First-principles data

Formula  Method  Work of separation W_sep [J m⁻²]  d_min (film–substrate) [Å]  Interface dipole barrier [eV]
P63/mmc MoS2(0001) on C2/m Y2Si2O7(110)  r2SCAN+rVV10  0.341  2.82  -0.0879